## bare C54-TiSi2(001), surface Si atom (bonded to Si and 4 Ti, and to W of the adsorbate; 0.1 Å below the adsorbate-free surface's top heavy atom) beside reacted WCl5 (split into Cl4W (on Si and Ti) and Cl (on Ti)), coverage 0.64 per nm²
r²SCAN+rVV10 results
remark: the thin slab distorts; the surface is metastable, as it has a lower form; other products may be lower
bond length Si-Si: 2.42 Å
shortest bond length Si-Ti: 2.53 Å
longest bond length Si-Ti: 2.87 Å
bond length Si-W (to the adsorbate): 2.46 Å